First-principles data

Within PET-OMAD-S (machine-learned potential), Zn4SSe2Te (P3m1) is found to have an elastic constant C44 of 21.72 GPa, a VRH Poisson's ratio of 0.309, a polycrystalline longitudinal sound velocity of 4.262 km/s, a polycrystalline shear wave velocity of 2.241 km/s and a θD from elastic constants of 262.6 K. Within DFT (r2SCAN), CrCsS2 (R-3m) is found to have an elastic constant C44 of 32.86 GPa, a maximum local spin moment of 2.884 μB, a VRH Poisson's ratio of 0.238, a polycrystalline longitudinal sound velocity of 4.866 km/s, a polycrystalline shear wave velocity of 2.852 km/s and a θD from elastic constants of 330.4 K.